crystal  symmetry  functional  calculated energy band gap [eV]
TaCu₂KS₄  Ama2  r2SCAN  2.22